First-principles data

According to r2SCAN, TlMnVS3 in Cmcm has an energy above hull of 69 meV/atom, a cohesive energy of 4.08 eV/atom, a density of 5.33 g/cm³ and a formation energy with spin-orbit coupling of -0.915 eV/atom.